Calculated properties

| crystal | space group | functional | shortest distance between two atoms [Å] |
|---|---|---|---|
| monoclinic WIrRh | P2_1/m | DFT-r2SCAN | 2.667 |
| TaNbAsP | Cm | DFT-r2SCAN | 2.545 |